When CuS2 (Pnnm, No. 58) (at the r2SCAN equilibrium geometry, lattice constants ordered c < a < b) is calculated with r2SCAN + Boltzmann transport with a constant relaxation time (remark: this method missed its lab check on Hall coefficients for a constant mean free path), the ordinary weak-field Hall coefficient at 295 K (negative if electron-like) (field along a) is 1.70 ×10⁻¹⁰ m³/C, the ordinary weak-field Hall coefficient at 295 K (negative if electron-like) (field along b) is 2.05 ×10⁻¹⁰ m³/C, the ordinary weak-field Hall coefficient at 295 K (negative if electron-like) (field along c) is 2.90 ×10⁻¹⁰ m³/C and the ordinary weak-field Hall coefficient at 295 K (negative if electron-like) (averaged over directions) is 2.22 ×10⁻¹⁰ m³/C.

When the CsCl-type NiAl(110) / 3.4 F atoms per nm² / CsCl-type NiAl(110) junction (listed from the bottom up, close-packed rows parallel) is calculated with DFT-r2SCAN (remark: an idealized interface), the net Bader charge per area of the F is -3.6 e/nm².

When aluminum replacing indium at the intrinsic stacking fault on the (111) plane in InSb (F-43m, No. 216) (charge q = 0, vs. the same site in the bulk crystal) is calculated with PBEsol on rescaled r2SCAN geometries (VASP) (remark: not checked against measurements), the site energy (0.5 Å from the fault's middle towards the cation face, in hexagonal stacking) is 0.010 eV, the site energy (3.3 Å from the fault's middle towards the anion face, in hexagonal stacking) is 0.014 eV and the site energy (4.3 Å from the fault's middle towards the cation face, in cubic stacking) is 0.001 eV.

When a Si dangling bond (backed by two C and one N) with added H near the interface of nitrided SiO2 on 4H-SiC(11-20) (0.7 Å deep in the 4H-SiC, measured from interface 2) is calculated with DFT-HSE06 (remark: one site in one model; a lower structure may be missing; this method missed its lab check), the passivation reaction energy (negative if exothermic) exchanging atoms with H2 molecules (Fermi level at mid-gap of 4H-SiC) is -1.64 eV.

We ran rev-vdW-DF2//r2SCAN+rVV10 on the reaction AlBr* + F* + HBr(g) → AlBr2* + HF(g) at a top Al atom (originally bonded to 5 F) on amorphous form of AlF3 (A = 1.39 nm² per surface cell) (remark: not checked against measurements; one site of one small amorphous model) and found that its reaction energy of the ligand's uptake is 0.48 eV.

We ran r2SCAN+rVV10 on one He atom in vitreous Si4O5N2 (at the transition state in one cell's bottleneck window, ringed by 6 silicon, 1 nitrogen and 5 oxygen atoms, centered 2.13 Å from the nearest atom of the unperturbed matrix, closest approach 2.27 Å between helium and oxygen) (remark: a learned potential made the glass) and found that its harmonic wavenumber of the guest with the glass held still (highest mode) is 530 cm-1 and its harmonic wavenumber of the guest with the glass held still (2nd highest mode) is 340 cm-1.

We ran scalar-relativistic r2SCAN on a pair of neutral Ar and Tc atoms in vacuum (Φ = V/VC, with VC the bare-nucleus Coulomb repulsion, lowest electronic state found) (remark: not checked against measurements) and found that its screening function (0.6 Å apart) is 0.0436, its screening function (0.7 Å apart) is 0.0311 and its screening function (0.8 Å apart) is 0.0220.

When an ordered monolayer of the sulfonic acid C10H5F17O3S (R-SO3H → RSO3* + ½ H2, R = 1H,1H,2H,2H-perfluorodecyl) on bare W(110) (3.54 molecules per nm², 1 per cell) is calculated with rev-vdW-DF2 (remark: this kind of calculation missed its lab check; such tilts were far too large), the tilt of the tails from the surface normal is 31 degrees.

We ran r2SCAN+rVV10 on the band of the bend of NH bonded to two Si (mixed with the antisymmetric Si-N stretch of NH bonded to two Si; the higher in wavenumber of 2 such; 4 modes per cell) on amorphous Si3N4 with 4.3 F and 4.3 NH per nm² (A_cell = 1.2 nm²) (remark: not checked against measurements; one small patch, and a learned potential made the glass) and found that its infrared intensity (per cell, field normal to the surface) is 32 km/mol.

We ran DFT-r2SCAN on an In atom (bonded to 6 O; 3.90 Å from the defect) at an O vacancy holding one H (charge -1; as H on metal; the missing O was bonded to 4 In; nearest metals In at 1.9 Å, In at 2.1 Å, In at 2.3 Å, In at 2.6 Å and Zn at 3.1 Å) in indium zinc oxide (amorphous, 1 In per 1 Zn) (remark: not checked against measurements; a learned potential made the glass; it may ionize in a larger cell; metals trap two of the electrons, and in HSE06 such forms are almost never as stable as charge +1; without the cell's charged background, about 0.2 eV higher per unit of positive charge; with the core hole its sign may differ) and found that its initial-state In 1s binding-energy shift (relative to its element's mean in the defect-free film) is -0.33 eV and its initial-state In 1s binding-energy shift (relative to the same atom without the defect) is -0.14 eV.

When an O atom (bonded to 2 In and 1 Zn; to 3 In and 1 Zn without the defect; 2.12 Å from the defect) at an O vacancy (charge +2; the missing O was bonded to 3 In and 2 Zn; nearest metals Zn at 2.2 Å, In at 2.4 Å, In at 2.4 Å, Zn at 2.4 Å and In at 2.6 Å) in amorphous In-Zn oxide (In:Zn = 1:2) is calculated with DFT-r2SCAN (remark: such values missed their lab check; a learned potential made the glass), the quadrupole coupling C_Q of ¹⁷O is 4.43 MHz and the field-gradient asymmetry η is 0.59.

When an Al atom (bonded to 2 C and Cl, and to O of the surface) of intact adsorbed AlMe2Cl on O/TiN(111) (1 ML in bulk-continuation N sites, 1/3 of the O present as OH) (adsorbed at an areal density of 1.08/nm²) is calculated with r2SCAN ΔSCF on r2SCAN+rVV10 geometries (remark: its lab check passed, but had no case like this; an idealized termination; its calibration, in a metal, may not carry over), the core-level Al 2p3/2 binding energy (from the Fermi level, calibrated to one measured line) is 73.60 eV.

We ran RPBE//rev-vdW-DF2 on CH2C(ads) on Mo(111) (remark: the same calculation in rev-vdW-DF2 missed its lab check) and found that its formation energy (against CH4(g) and H2(g)) is 2.09 eV.

We ran RPBE//rev-vdW-DF2 on the reaction H2O2* → OOH* + H* on Rh(111) (remark: not checked against measurements; a bond is so stretched that an adsorbate may be little more than its pieces) and found that its reaction energy (each species adsorbed separately) is -0.10 eV.

We ran rev-vdW-DF2 on Ru(Me-amd) adsorbed on Al-terminated RuAl(100) (Me-amd: N,N'-dimethylacetamidinate) (remark: this method missed its lab check) and found that its formation energy (against Ru(s), CH4(g), NH3(g) and H2(g)) is 4.45 eV.

We ran r2SCAN+rVV10 on HfO2 in the antipolar orthorhombic phase, space group Pbca (No. 61) (in-plane lattice fixed to the polar phase's (011) plane at +3% biaxial strain, most stable orientation of this phase) and found that its mean Bader charge of Hf is 2.73 e and its mean Bader charge of O is -1.37 e.